DFT results

compound & space group & system & theory & ionization energy [eV] \\
\hline
OsSi2P4 & Cc & (010) surface & DFT (r2SCAN) & 4.94 \\